LaZnPO (space group R-3m) was studied in r2SCAN+SOC, where its valence spin splitting equals 0.00 meV, its valence spin splitting coefficient α equals 0.00 eV Å, its conduction spin splitting equals 0.00 meV and its conduction spin splitting coefficient α equals 0.00 eV Å.